Formula; System; Theory; Remark; Result
amorphous multicomponent oxide with In, Ga and Zn cations in a mole ratio of 3:2:1; "O atom (neighbours In at 2.02 Å (which has 4 O), In at 2.07 Å (5 O), In at 2.19 Å (5 O); 2.58 Å from the defect) at an O vacancy (charge +2; the missing O was bonded to 4 In; nearest metals In at 2.3 Å, In at 2.5 Å, In at 2.6 Å, In at 2.9 Å and In at 3.2 Å)"; DFT-r2SCAN; "not checked against measurements; a learned potential made the glass; without the cell's charged background, about 0.2 eV higher per unit of positive charge; with the core hole its sign may differ"; "O 1s XPS binding energy shift (initial-state approximation) referenced to the mean of all O sites in the defect-free film 0.66 eV; initial-state oxygen 1s core-electron binding energy minus that of the same atom without the defect 1.14 eV"
amorphous multicomponent oxide with In, Ga and Zn cations in a mole ratio of 2:1:3; "O atom (bonded to 1 In, 1 Ga and 1 Zn; 3.84 Å from the defect) at an O vacancy holding two H (charge +2; as one H on metal and a hydroxyl; the missing O was bonded to 2 In and 2 Zn; nearest metals In at 2.1 Å, In at 2.2 Å, Zn at 2.6 Å, Zn at 3.1 Å and Zn at 3.2 Å)"; DFT-r2SCAN; "not checked against measurements; a learned potential made the glass; without the cell's charged background, about 0.2 eV higher per unit of positive charge; with the core hole its sign may differ"; "O 1s XPS binding energy shift (initial-state approximation) referenced to the mean of all O sites in the defect-free film 0.19 eV; initial-state oxygen 1s core-electron binding energy minus that of the same atom without the defect 0.13 eV"
amorphous indium gallium oxide with an atomic In:Ga ratio of 2:1; "O atom (bonded to 2 In and 2 Ga; 2.58 Å from the defect) at an O vacancy holding one H (charge -1; as H on metal; the missing O was bonded to 4 In; nearest metals In at 2.1 Å, In at 2.2 Å, In at 2.3 Å, In at 2.4 Å and Ga at 2.7 Å)"; DFT-r2SCAN; "not checked against measurements; a learned potential made the glass; it may ionize in a larger cell; metals trap two of the electrons, and in HSE06 such forms are almost never as stable as charge +1; without the cell's charged background, about 0.2 eV higher per unit of positive charge; with the core hole its sign may differ"; "O 1s XPS binding energy shift (initial-state approximation) referenced to the mean of all O sites in the defect-free film 0.40 eV; initial-state oxygen 1s core-electron binding energy minus that of the same atom without the defect 0.00 eV"
amorphous indium zinc oxide with an atomic In:Zn ratio of 2:1; O atom (neighbours Zn at 2.02 Å (which has 4 O), In at 2.17 Å (5 O), In at 2.20 Å (5 O), In at 2.43 Å (6 O)), quenched structure 4, no defects; DFT-r2SCAN; "not checked against measurements; a learned potential made the glass"; O 1s XPS binding energy shift (initial-state approximation) referenced to the mean of all O sites in the defect-free film -0.21 eV
amorphous Ga-Zn oxide (Ga:Zn = 1:2); "O atom (neighbours Ga at 1.86 Å (which has 5 O), Zn at 1.97 Å (4 O), Zn at 1.99 Å (4 O), Zn at 2.28 Å (3 O); 2.77 Å from the defect) at interstitial H (charge -1; as H on metal; nearest metals Zn at 1.6 Å, Ga at 2.9 Å, Zn at 3.0 Å, Zn at 3.2 Å and Ga at 3.4 Å)"; DFT-r2SCAN; "not checked against measurements; a learned potential made the glass; usually not the lowest form at this charge; without the cell's charged background, about 0.2 eV higher per unit of positive charge; with the core hole its sign may differ"; "O 1s XPS binding energy shift (initial-state approximation) referenced to the mean of all O sites in the defect-free film -0.06 eV; initial-state oxygen 1s core-electron binding energy minus that of the same atom without the defect -0.60 eV"
amorphous In-Ga-Zn oxide (In:Ga:Zn = 1:3:6); "O atom (bonded to 1 In, 1 Ga and 2 Zn; 3.54 Å from the defect) at interstitial H (charge -1; as a hydroxyl; nearest metals Ga at 2.5 Å, Zn at 2.5 Å, In at 3.0 Å, In at 3.0 Å and Ga at 3.0 Å)"; DFT-r2SCAN; "not checked against measurements; a learned potential made the glass; it may ionize in a larger cell; metals trap two of the electrons, and in HSE06 such forms are almost never as stable as charge +1; without the cell's charged background, about 0.2 eV higher per unit of positive charge; with the core hole its sign may differ"; "O 1s XPS binding energy shift (initial-state approximation) referenced to the mean of all O sites in the defect-free film 0.17 eV; initial-state oxygen 1s core-electron binding energy minus that of the same atom without the defect 0.02 eV"
amorphous multicomponent oxide with In, Ga and Zn cations in a mole ratio of 3:1:1; "O atom (neighbours Zn at 1.96 Å (which has 4 O), Zn at 1.96 Å (4 O), Zn at 1.98 Å (4 O), In at 2.14 Å (6 O); 2.92 Å from the defect) at an O vacancy holding one H (charge -1; as H on metal; the missing O was bonded to 2 In and 2 Zn; nearest metals Zn at 1.7 Å, Zn at 1.9 Å, In at 2.4 Å, Zn at 2.5 Å and Ga at 3.2 Å)"; DFT-r2SCAN; "not checked against measurements; a learned potential made the glass; it may ionize in a larger cell; metals trap two of the electrons, and in HSE06 such forms are almost never as stable as charge +1; includes a lasting rearrangement of the glass; without the cell's charged background, about 0.2 eV higher per unit of positive charge; with the core hole its sign may differ"; "O 1s XPS binding energy shift (initial-state approximation) referenced to the mean of all O sites in the defect-free film 0.46 eV; initial-state oxygen 1s core-electron binding energy minus that of the same atom without the defect 0.57 eV"
amorphous multicomponent oxide with In, Ga and Zn cations in a mole ratio of 2:3:1; "O atom (bonded to 3 Ga; 3.57 Å from the defect) at an O vacancy holding one H (charge +1; as H on metal; the missing O was bonded to 2 In and 2 Ga; nearest metals Ga at 1.9 Å, Ga at 2.4 Å, In at 2.4 Å, In at 2.8 Å and In at 3.4 Å)"; DFT-r2SCAN; "not checked against measurements; a learned potential made the glass; without the cell's charged background, about 0.2 eV higher per unit of positive charge; with the core hole its sign may differ"; "O 1s XPS binding energy shift (initial-state approximation) referenced to the mean of all O sites in the defect-free film 0.84 eV; initial-state oxygen 1s core-electron binding energy minus that of the same atom without the defect 0.18 eV"